Compound, Symmetry, Functional, Remark, C11 [GPa], C12 [GPa], C13 [GPa], C33 [GPa], C44 [GPa]
TaCu2Al3, P4mm, MACE-MPA-0 (machine-learned potential), doubtful: the cell is unstable against strain in DFT, 180.2, 83.69, 93.98, 162.1, -13.85
tetragonal NbZrAg, "I4mm, tetragonal", PET-OMat-S (machine-learned potential), -, 148.0, 86.26, 79.46, 171.6, 29.75